DFT results

rev-vdW-DF2 run on c-C(CH3)(SiCl3)CHCHCHCH adsorbed on HfSi(210) with Si termination (cell axes b < c < a) finished: ZPE change on adsorption = -0.04 eV, Bader net charge Q_ads = -1.14 e, ΔΦ_ads at an area of 2.14 nm² per adsorbate = 0.01 eV, highest unscaled harmonic adsorbate frequency ω_max = 3110 cm^-1
rev-vdW-DF2 run on Al(CH3)2Cp adsorbed on Al-terminated Ni2Al3(10-11) (remark: an adsorbate's ring lies on the surface, and has nearly left its metal) finished: ZPE change on adsorption = -0.08 eV, Bader net charge Q_ads = -2.73 e, ΔΦ_ads at an area of 1.21 nm² per adsorbate = 0.15 eV, highest unscaled harmonic adsorbate frequency ω_max = 3006 cm^-1